First-principles data

When Ibam Ti6Ge5(010) on P42/mbc SeO2(100) is calculated with r²SCAN+rVV10, the shortest distance across the interface is 1.83 Å and the potential step due to the interface dipole is -2.67 eV.

We ran r²SCAN+rVV10 on HoMg (110) [Pm3̄m]/W (110) [Im3̄m] and found that its work per unit area to separate the interface into two free surfaces is 3.24 J/m², its shortest distance across the interface is 2.76 Å and its Φ(HoMg) − Φ(W) is -1.32 eV.